Simulation summary

| formula | case | theory | remark | result |
|---|---|---|---|---|
| m-HfO2 | tantalum interstitial, net spin 0 μB at charge +5 and 1 μB at charge +4 | DD-r2SCAN | the same atoms are lower as another defect; an unsure charge correction; the host also self-traps holes; such values missed their lab check | vertical emission energy for radiative hole capture at charge state +4 1.62 eV; vertical excitation energy from the VBM to the defect level, initial charge state +5 3.58 eV |
| monoclinic ZrO2 | silicon on the zirconium site, net spin 1 μB at charge +1 and 0 μB at charge 0, in a metastable form at charge +1 | HISS | such values missed their lab check | vertical photoluminescence energy for electron capture at charge +1 3.33 eV |